Simulation summary

With rev-vdW-DF2, we obtain for an ordered monolayer of the thiol C6H6S (R-SH → RS* + H*, R = phenyl, H* on a surface anion) on bare monoclinic ZrO2(-111) (4.51 molecules per nm², 2 per cell) (remark: this kind of calculation missed its lab check; such tilts were far too large; protons moved, so the layer isn't quite the equation's product) an average chain tilt angle with respect to the surface normal of 44 deg.

Calculations on an ordered monolayer of the carboxylic acid C19H38O2 (R-COOH → RCOO* + ½ H2, R = octadecyl) on clean Cu(100) (5.26 molecules/nm², 2 per cell) with rev-vdW-DF2 (remark: this kind of calculation missed its lab check; such tilts were far too large) yield an average chain tilt angle with respect to the surface normal of 29 deg.